DFT results

Q: What does r2SCAN meta-GGA give for AuPt9Fe2 (P4/mmm)?
A: The theoretical band gap is 0.0 eV.

Task: estimate the r²SCAN+rVV10 result for Ag2CeTl2Se4 (C2/m).
Answer: distance to the next valence band 0.09 eV

Q: What does r2SCAN meta-GGA give for IrScLa (P4/nmm)?
A: The colour CIELAB (L*) is 71, the colour CIELAB (a*) is 7, the colour CIELAB (b*) is -3 and the colour CIELAB (C*) is 7.

Task: estimate the r2SCAN meta-GGA result for Al4RhEuSi2 (P4/mmm).
Answer: permittivity at 633 nm (ε1) 4.1 and permittivity at 633 nm (ε2) 22